DFT results

| Crystal | Space group | System | Functional | Remark | E_vac − E_VBM [eV] |
|---|---|---|---|---|---|
| monoclinic Ga6TeSe3S2 | Cm | sheet, 3 layers | r2SCAN+rVV10 | doubtful | 5.9 |